According to PBE, NbVN2 [P3m1] has an average Fermi velocity of 2.605 10⁵ m/s. At the PBEsol level, L12 Ni3Pd [Pm-3m] (spin-unpolarized) shows an average Fermi velocity of 1.693 10⁵ m/s and an E − E(FM start) of 70.59 meV per Ni atom.